hexagonal MoS₂(0001)/hexagonal MoTe₂(0001) heterojunction, fit 2 by r2SCAN+rVV10 with HSE06 band edges → hole barrier from MoS₂ into MoTe₂ -0.399 eV, electron barrier from MoTe₂ into MoS₂ -0.162 eV [measured: the interface of MoTe2 with MoS2: valence band offset 0.9 eV (in size, atomically thin van der Waals heterostructure, XPS and UV-Vis absorption), conduction band offset 0.46 eV (in size, atomically thin van der Waals heterostructure, XPS and UV-Vis absorption)]
rhombohedral KLaTe₂(101̄1)/tetragonal GeO₂(100) heterojunction by r2SCAN+rVV10 with HSE06 band edges → hole barrier from KLaTe₂ into GeO₂ 3.08 eV, electron barrier from GeO₂ into KLaTe₂ 1.29 eV
rock-salt KI(100)/tetragonal PtS(101) heterojunction by r2SCAN+rVV10 with HSE06 band edges → hole barrier from KI into PtS -1.79 eV, electron barrier from PtS into KI 1.35 eV
pyrochlore La₂Zr₂O₇(110)/orthorhombic K₂S₃(010) heterojunction by r2SCAN+rVV10 with HSE06 band edges → hole barrier from La₂Zr₂O₇ into K₂S₃ -2.16 eV, electron barrier from K₂S₃ into La₂Zr₂O₇ 1.02 eV
cubic LiCl(100)/tetragonal ZnP₂(001) heterojunction by r2SCAN+rVV10 with HSE06 band edges → hole barrier from LiCl into ZnP₂ -2.79 eV, electron barrier from ZnP₂ into LiCl 2.98 eV
cubic NaBr(100)/tetragonal AgIn₅Se₈(001) heterojunction by r2SCAN+rVV10 with HSE06 band edges → hole barrier from NaBr into AgIn₅Se₈ -1.03 eV, electron barrier from AgIn₅Se₈ into NaBr 3.12 eV
trigonal CaSb₂O₆(101̄1)/tetragonal Bi₂O₂Se(112) heterojunction by r2SCAN+rVV10 with HSE06 band edges → hole barrier from CaSb₂O₆ into Bi₂O₂Se -2.84 eV, electron barrier from Bi₂O₂Se into CaSb₂O₆ 1.01 eV
trigonal GeO₂(101̄1)/tetragonal Sr₄As₂O(001) heterojunction by r2SCAN+rVV10 with HSE06 band edges → hole barrier from GeO₂ into Sr₄As₂O -4.21 eV, electron barrier from Sr₄As₂O into GeO₂ -0.523 eV
orthorhombic BaCeO₃(001)/SiC(110) [F4̄3m] heterojunction by r2SCAN+rVV10 with HSE06 band edges → hole barrier from BaCeO₃ into SiC -1.69 eV, electron barrier from SiC into BaCeO₃ -0.0199 eV
cubic CuI(110)/orthorhombic GeS(001) heterojunction by r2SCAN+rVV10 with HSE06 band edges → hole barrier from CuI into GeS -0.213 eV, electron barrier from GeS into CuI 0.654 eV
trigonal MgBr₂(0001)/trigonal CaZn₂P₂(0001) heterojunction by r2SCAN+rVV10 with HSE06 band edges → hole barrier from MgBr₂ into CaZn₂P₂ -4.03 eV, electron barrier from CaZn₂P₂ into MgBr₂ -0.0691 eV
cubic MgAl₂O₄(100)/orthorhombic CaZrO₃(010) heterojunction, fit 3 by r2SCAN+rVV10 with HSE06 band edges → hole barrier from MgAl₂O₄ into CaZrO₃ -0.700 eV, electron barrier from CaZrO₃ into MgAl₂O₄ 0.938 eV
perovskite CaSnO₃(001)/tetragonal SnO₂(100) heterojunction by r2SCAN+rVV10 with HSE06 band edges → hole barrier from CaSnO₃ into SnO₂ -0.388 eV, electron barrier from SnO₂ into CaSnO₃ 0.967 eV
TiO₂(110) [P4₂/mnm]/orthorhombic BaZnOS(110) heterojunction by r2SCAN+rVV10 with HSE06 band edges → hole barrier from TiO₂ into BaZnOS -1.35 eV, electron barrier from BaZnOS into TiO₂ -1.35 eV
cubic GaN(111)A/hexagonal ZnO(0001)B heterojunction by r2SCAN+rVV10 with HSE06 band edges → hole barrier from GaN into ZnO 0.364 eV, electron barrier from ZnO into GaN 0.846 eV [measured: the interface of GaN with ZnO: valence band offset 0.8 eV (GaN's edge is the higher, (0001) face, after Ar+ sputtering, metallic Ga clusters present), conduction band offset 0.7 eV (GaN's edge is the higher, film, sputtered ZnO, XPS)]
monoclinic LaTaO₄(100)/orthorhombic SrHfO₃(001) heterojunction by r2SCAN+rVV10 with HSE06 band edges → hole barrier from LaTaO₄ into SrHfO₃ -1.57 eV, electron barrier from SrHfO₃ into LaTaO₄ -2.31 eV